Calculated properties

formula, space group, experimental value, theory, formation energy [eV/atom]
strontium yttrium sulfide SrYS₂, R3̄m, -, r²SCAN, -2.33
Cl₃Rb₅Te, R3m, -, r²SCAN, -1.81
Cs2YbI2Br2, I4/mmm, -, r2SCAN+rVV10, -1.99
3R-S₂Ta, -, "S2Ta (phase not stated): formation enthalpy = -84.6 kcal/mol, or -1.22 eV/atom (298 K)", rev-vdW-DF2, -1.13
lithium mercury cadmium chloride Li₈HgCd₃Cl₁₆, Pm, -, r²SCAN, -1.68
AcPtSi, I41md, -, r²SCAN, -1.18
O3-NaScO2, R-3m, -, r²SCAN, -3.11
gadolinium rhodium aluminum silicide GdRhAl₄Si₂, P4/mmm, -, r²SCAN, -0.60
strontium copper silicide SrCu₂Si₂, I4/mmm, -, r²SCAN, -0.38
calcium gallium nitride Ca₃GaN₃, P6₃/m, -, r²SCAN, -0.96
calcium antimonide Ca₂Sb, I4/mmm, -, r2SCAN+rVV10, -1.07
BaBr₂·2H₂O, I4mm, BaBr2(H2O)2 (C2/c): formation enthalpy = -1365.2 kJ/mol (298 K), r²SCAN, -1.53
Er-Sc-Ni compound Er₂ScNi₂, I4/mmm, -, r²SCAN, -0.33
Ca-La-Ni-Cu compound CaLaNiCu₃, Cm, -, r²SCAN, -0.12
F₄H₂Mg, R3̄, -, r2SCAN+rVV10, -2.60
BaPbTeO6, P312, -, r2SCAN+rVV10, -1.70
cesium rhodium phosphide CsRhP, P4/nmm, -, vdW-DF3-opt2, -0.65
bismuth gold tungsten oxide BiAuW₂O₈, C2/c, -, r²SCAN, -1.77
YCoGaGe2, I4mm, -, r²SCAN, -0.49
lithium rhodium oxide LiRhO₂, P3̄m1, -, r2SCAN+rVV10, -1.40
La-Ni-Bi compound LaNiBi₂, P4/nmm, -, r²SCAN, -0.62
A15 Nb₃Si, -, -, r²SCAN, -0.41
cesium europium bromide Cs₂EuBr₄, I4/mmm, -, r2SCAN+rVV10, -2.15
MgMoZnB2, P3m1, -, r²SCAN, -0.13